{"formula": "PtNiZn3", "sg": "No. 15", "xc": "r²SCAN", "E_form [eV atom⁻¹]": -0.37}